Calculated properties

When NiHf<sub>2</sub> (space group C2/m, no. 12) is calculated with DFT-r2SCAN, the permittivity at 633 nm (ε1) is -2.1 and the permittivity at 633 nm (ε2) is 23. When SnAuYb (space group Imm2, no. 44) is calculated with DFT-r2SCAN, the mean Bader basin volume (Yb) is 16.8 Å³, the mean Bader basin volume (Au) is 28.1 Å³ and the mean Bader basin volume (Sn) is 25.4 Å³.